DFT results

Q: What does HSE06 give for the (010) surface plane of La2AgF8 (C2/m) (thickness t = 16.9 Å)?
A: The density of states within about 0.2 eV of the Fermi level is 0.409 states/eV per atom.

Q: What does optPBE-vdW give for a sheet of InAlS3 (C2/m) (1 ML)?
A: The computed smallest direct gap is 1.812 eV.

Task: estimate the HSE06+D3 result for SnPtS2Te2 (Pm).
Answer: lattice constant a 5.859 Å, lattice constant b 3.822 Å, lattice constant c 6.543 Å and β of the conventional cell 91.50 °

Q: What does PBEsol give for the (10-10) surface plane of LaScPt2Ge2 (P-3m1) (thickness t = 3.8 Å)?
A: The computed band gap is 0.00 eV.

Q: What does r2SCAN give for Ti2CoNiSi2 (Pmc21) (remark: doubtful: the average over energy may be far from the value at the Fermi level itself, and can even change the other way)?
A: The density of states within about 0.4 eV of the Fermi level is 0.672 states/eV per atom.

Q: What does rMS-RPBEl give for PtSTe (Pm)?
A: The density of states within about 0.4 eV of the Fermi level is 0.320 states/eV per atom.

Q: What does LDA give for a V_{Se}⁰ center (site 2 of 4) in NbW2ReSe8 (Imm2) (vs. pure elements, 24 atoms/cell) (remark: doubtful: it includes the strain energy of another functional's geometry)?
A: The defect formation energy is 3.05 eV.

Q: What does PBEsol give for a V_{S}⁰ center (site 2 of 4) in a sheet of SnPt3S8 (36-atom host supercell) (remark: doubtful)?
A: The ionization energy is 5.97 eV.

Q: What does PBEsol give for the (010) surface plane of Sc2IrCoGa4 (Amm2) (thickness t = 10.2 Å)?
A: The surface energy is 1.78 J/m2.

Task: estimate the WC result for CaCoGa4 (Cmcm) (remark: doubtful: it includes the strain energy of another functional's geometry).
Answer: energy of formation -0.40 eV/atom

Task: estimate the r2SCAN result for As substituting for Sn (next to 3 Ge and 1 Si) in Sn2Ge7Si7 (Pm) (1 in 4).
Answer: substitution energy 0.12 eV

Q: What does HISS give for Ag2HgGeS3Te (Cm)?
A: The computed widest gap near the Fermi level is 1.297 eV and the computed gap between filled and empty levels is 1.297 eV.

Task: estimate the r2SCAN result for SnO2 (Pnma).
Answer: lattice constant a 9.169 Å, lattice constant b 3.186 Å and lattice constant c 11.22 Å

Task: estimate the PBEsol result for La2Pt2Mg (P4/mbm).
Answer: energy of formation -0.94 eV/atom

Q: What does HLE16 give for a Te_{Sb} center in ThRhSb (F-43m) (on 1 of 8 sublattice sites)?
A: The computed widest gap near the Fermi level is 0.642 eV and the computed gap between filled and empty levels is 0.000 eV.

Q: What does HSE06 give for Pb substituting for Sn (4-fold site) in Ca2Rh4GaSn3 (C222) (1 in 9)?
A: The density of states within about 0.4 eV of the Fermi level is 0.384 states/eV per atom.